Calculated properties

## gaseous InMe(nBu), name: butyl(methyl)indium
binary-encounter-Bethe (BEB) theory on G0W0 levels//ωB97X-D3(BJ) results
remark: not checked against measurements
Maxwellian electron-impact ionization rate coefficient at Te = 2 eV: 1.1e-15 m³/s
Maxwellian electron-impact ionization rate coefficient at Te = 3 eV: 6.4e-15 m³/s
Maxwellian electron-impact ionization rate coefficient at Te = 5 eV: 3.3e-14 m³/s
Maxwellian electron-impact ionization rate coefficient at Te = 10 eV: 1.5e-13 m³/s

## Nb-doped α-Ga2O3 (R-3c) with 6.25% of the Ga sites substituted (2.6×10²¹ cm⁻³), regularly spaced neutral dopants, constrained to the pristine r2SCAN cell, no SO coupling
DFT-r2SCAN results
remark: not checked against measurements; one dopant per cell can't show mixed charge states; dopant states pin the Fermi level, so the carrier count is an estimate
number of free electrons donated by each dopant atom: 0.03